monoclinic HfO₂ (space group P2₁/c), Oᵢ–Hᵢ complex, charge 0, spin 1/2, about C1 symmetry, nucleus: Hf with 7 O at 2.03 to 2.26 Å, 2.19 Å from the atom with the most spin by PBEsol on HSE06 geometries (remark: this charge is never the stable one; the isotropic part lacks core polarization) → isotropic hyperfine coupling constant of ¹⁷⁷Hf -11.9 MHz, b(¹⁷⁷Hf) in A∥ = a + 2b -0.53 MHz